- monoclinic In$_2$Ga$_2$P$_3$Bi(010) slab (Cm, no. 8), film 4.1 angstroms in thickness: PBEsol surface energy 0.43 J/m²
- Ga2PAs (P3m1), (11-20) surface, 3.9 Å film: PBEsol mean distance to the nearest neighbour 2.315 Å, distance between the film's outermost nuclei 2.544 Å, shortest distance between two atoms 2.285 Å
- wurtzite magnesium monosulfide(10-10) slab, film 13.9 angstroms in thickness: r2SCAN ionization energy 6.59 eV
- tetragonal MgSn$_2$ZnO$_4$ (P4/mmm, no. 123): PBEsol volume 13.3 Å³ per atom